DFT results

Task: estimate the HISS result for a neutral missing gallium atom in MgZnGa in C2/m (supercell of 24 atoms) (remark: doubtful: a label or description may not fit the structure that was computed).
Answer: density of states within about 0.4 eV of the Fermi level 0.248 states/eV per atom

Task: estimate the vdW-DF2 result for Pb substituting for Al (next to 12 Ag) in Ag7Al3 in P-1 (1 in 9).
Answer: density of states within about 0.4 eV of the Fermi level 0.279 states/eV per atom

Task: estimate the rev-vdW-DF2 result for TiSn2TaSe5S3 in Pm.
Answer: density of states within about 0.4 eV of the Fermi level 0.282 states/eV per atom and energy of mixing from TiSn2TaS8 and TiSn2TaSe8 in the P2/m structure -5.928 meV/atom

Task: estimate the r2SCAN meta-GGA result for La₈PtPd₅ in I-4.
Answer: density of states within about 0.4 eV of the Fermi level 0.953 states/eV per atom